First-principles data

| crystal | system | functional | remark | binding energy (positive if bound) relative to 2 separate atoms of interstitial H 7.2 Å into the Ge (Fermi level at the VBM of Ge) [eV] | binding energy (positive if bound) relative to 2 separate atoms of interstitial H 7.2 Å into the Ge (Fermi level at mid-gap of Ge) [eV] | binding energy (positive if bound) relative to 2 separate atoms of interstitial H 7.2 Å into the Ge (Fermi level at the CBM of Ge) [eV] |
|---|---|---|---|---|---|---|
| regular Ge-Ge bond near the interface of GeO₂ on Ge(001) after nitridation of the GeO₂, with 2 H atoms added | 1.1 angstroms inside the germanium from interface 2 | r²SCAN | one site in one model; not checked against measurements | 2.15 | 2.41 | 2.33 |